* orthorhombic MoB$_{2}$O$_{6}$ [Pnma, No. 62]: r²SCAN heat of formation -2.3 eV per atom
* monoclinic Sc$_{3}$C$_{2}$ [C2/m, No. 12]: r²SCAN heat of formation -0.6 eV per atom
* hexagonal RbC$_{9}$ [P6$_{3}$/mmc, No. 194]: r²SCAN heat of formation 0.0 eV per atom
* Cu2MnAl Heusler alloy [Fm-3m]: GGA-PBEsol heat of formation -0.1 eV per atom
* orthorhombic Mn$_{8}$CoNiPt$_{6}$ (100) [Cmmm, No. 65]: r²SCAN surface energy γ 2.1 J m-2
* orthorhombic AgTaMoS$_{4}$ [Cmcm, No. 63]: r²SCAN+rVV10 magnetic moment 0.0 μB per atom
* BaCa4O5 [R-3m]: HSE theoretical band gap 3.8 eV
* Y2Zr4O11 [Cm]: HSE theoretical smallest direct band-gap energy E$_{g}$,dir 5.81 eV, bandgap calculated with spin–orbit coupling (SOC) 5.62 eV
* trigonal Sc$_{3}$O [P$\bar{3}$m1, No. 164]: r²SCAN (remark: the magnetic order is undecided) maximum magnetic moment on an individual atom 0.46 Bohr magnetons, saturation magnetization 0.27 T, magnitude of the spin polarization at the Fermi level 11 %, energy change from FM to the most stable non-FM ordering 0.0 meV per magnetic atom
* monoclinic Ca$_{2}$VN$_{3}$ [C2/c, No. 15]: r²SCAN heat of formation -1.4 eV per atom
* 3R-tantalum(IV) selenide (11$\bar{2}$0): r²SCAN+D4 surface energy γ 1.1 J m-2
* monoclinic Na$_{18}$AuV$_{5}$Cl$_{36}$ [P2/m, No. 10]: HSE mass density 2.08 g/cm^3, energy relative to competing phases 8 meV/atom